Computed values

formula	system	functional	remark	quadrupole coupling C_Q of ⁷¹Ga [MHz]
amorphous-phase InGaZnO4	Ga atom (bonded to 5 O at 1.85 to 2.05 Å), defect-free, melt-quenched sample 7	HSE06 on r²SCAN geometries	such values missed their lab check; a learned potential made the glass	17.1